Compound	System	Method	Remark	Result
a-InGaO (In:Ga = 3:1)	O atom (bonded to 4 In at 2.11 to 2.32 Å), pristine, quenched model 1	LAK on r2SCAN geometries	such values missed their lab check; a learned potential made the glass	¹⁷O quadrupole coupling constant (C_Q) -3.42 MHz
a-InGaZnO₄ at a low density of 5.53 g/cm³	O atom (bonded to 1 In and 2 Ga; 3.18 Å from the defect) at interstitial H (charge +1; as a hydroxyl; nearest metals Zn at 2.3 Å, Ga at 2.5 Å, In at 2.6 Å, Zn at 2.8 Å and In at 2.9 Å)	HSE06 on r2SCAN geometries	such values missed their lab check; a learned potential made the glass	¹⁷O quadrupole coupling constant (C_Q) 5.89 MHz
amorphous In-Ga-Zn oxide (In:Ga:Zn = 1:1:2)	O atom (bonded to 3 In; 2.88 Å from the defect) at interstitial H (charge -1; as H on metal; nearest metals Zn at 1.7 Å, In at 1.9 Å, Zn at 3.2 Å, Ga at 3.3 Å and Ga at 3.3 Å)	LAK on r2SCAN geometries	such values missed their lab check; a learned potential made the glass; usually not the lowest form at this charge	¹⁷O quadrupole coupling constant (C_Q) 5.69 MHz
non-crystalline In–Ga–Zn oxide with [In]:[Ga]:[Zn] = 1:4:1	O atom (bonded to 1 In and 2 Ga at 1.81 to 2.12 Å), pristine, quenched model 2	HSE06 on r2SCAN geometries	such values missed their lab check; a learned potential made the glass	¹⁷O quadrupole coupling constant (C_Q) 5.53 MHz
non-crystalline Ga₂O₃	O atom (of a hydroxyl; neighbours Ga at 1.96 Å (which has 5 O), Ga at 2.12 Å (4 O); H at 0.967 Å; 0.97 Å from the defect) at interstitial H (charge -1; as a hydroxyl; nearest metals Ga at 2.4 Å, Ga at 2.7 Å, Ga at 3.6 Å, Ga at 3.7 Å and Ga at 3.7 Å)	HSE06 on r2SCAN geometries	such values missed their lab check; a learned potential made the glass; metals trap two of the electrons, and in HSE06 such forms are almost never as stable as charge +1	¹⁷O quadrupole coupling constant (C_Q) -7.40 MHz; asymmetry parameter of the nuclear quadrupole interaction 0.51
amorphous In-Ga-Zn oxide (In:Ga:Zn = 1:2:1)	O atom (bonded to 1 In and 2 Ga at 1.86 to 2.16 Å) (the lower in coupling of 2 such), defect-free, quenched sample 4	DFT-r2SCAN	such values missed their lab check; a learned potential made the glass	¹⁷O quadrupole coupling constant (C_Q) 5.77 MHz; asymmetry parameter of the nuclear quadrupole interaction 0.61
amorphous In-Ga-Zn oxide (In:Ga:Zn = 10:1:1)	O atom (bonded to 3 In; 3.98 Å from the defect) at an O vacancy (charge +2; the missing O was bonded to 4 In; nearest metals In at 2.1 Å, In at 2.3 Å, In at 2.7 Å, In at 2.9 Å and In at 3.2 Å)	DFT-r2SCAN	such values missed their lab check; a learned potential made the glass	¹⁷O quadrupole coupling constant (C_Q) 3.66 MHz; asymmetry parameter of the nuclear quadrupole interaction 0.65
a-GaZnO (Ga:Zn = 1:2)	O atom (bonded to 1 Ga and 2 Zn at 1.82 to 1.92 Å), pristine, quenched model 2	DFT-r2SCAN	such values missed their lab check; a learned potential made the glass; the sign means little, as η is near 1	¹⁷O quadrupole coupling constant (C_Q) 5.55 MHz; asymmetry parameter of the nuclear quadrupole interaction 0.97
non-crystalline In–Ga–Zn oxide with [In]:[Ga]:[Zn] = 2:2:1	O atom (bonded to 3 In and 1 Zn at 1.97 to 2.30 Å), pristine, quenched model 7	HSE06 on r2SCAN geometries	such values missed their lab check; a learned potential made the glass	¹⁷O quadrupole coupling constant (C_Q) -2.93 MHz
non-crystalline In₂O₃	O atom (bonded to 4 In at 2.16 to 2.34 Å), pristine, quenched model 3	r2SCAN with semicore states	such values missed their lab check; a learned potential made the glass	¹⁷O quadrupole coupling constant (C_Q) 2.30 MHz
a-InGaO (In:Ga = 2:1)	O atom (bonded to 1 In and 2 Ga at 1.87 to 2.24 Å), pristine, quenched model 1	r2SCAN with semicore states	such values missed their lab check; a learned potential made the glass	¹⁷O quadrupole coupling constant (C_Q) 2.58 MHz
non-crystalline In–Ga–Zn oxide with [In]:[Ga]:[Zn] = 4:2:3	O atom (bonded to 2 In and 1 Zn at 1.87 to 2.12 Å), pristine, quenched model 6	DFT-r2SCAN	such values missed their lab check; a learned potential made the glass	¹⁷O quadrupole coupling constant (C_Q) 4.67 MHz; asymmetry parameter of the nuclear quadrupole interaction 0.52
amorphous In-Ga-Zn oxide (In:Ga:Zn = 2:1:1)	O atom (bonded to 1 In, 1 Ga and 2 Zn at 1.92 to 2.14 Å), defect-free, quenched sample 5	DFT-r2SCAN	such values missed their lab check; a learned potential made the glass	¹⁷O quadrupole coupling constant (C_Q) -3.36 MHz; asymmetry parameter of the nuclear quadrupole interaction 0.73
amorphous In-Zn oxide (In:Zn = 1:3)	O atom (bonded to 1 In and 3 Zn; 2.99 Å from the defect) at interstitial H (charge -1; as a hydroxyl; nearest metals In at 2.3 Å, Zn at 2.4 Å, Zn at 2.6 Å, In at 2.7 Å and Zn at 2.7 Å)	HSE06 on r2SCAN geometries	such values missed their lab check; a learned potential made the glass; it may ionize in a larger cell; metals trap two of the electrons, and in HSE06 such forms are almost never as stable as charge +1; the sign means little, as η is near 1	¹⁷O quadrupole coupling constant (C_Q) -3.61 MHz